Calculated properties

When trihydrido(trimethylamine)aluminium adsorbed on a full inhibitor layer of aniline (bound by aniline → C6H6N* + ½ H2; 4.5 per nm²) on clean TiN(100) (1.78 nm² cell) is calculated with rev-vdW-DF2//r²SCAN+rVV10 (remark: not checked against measurements; its electronic state is in doubt), the molecular adsorption energy (negative if bound) is -0.30 eV.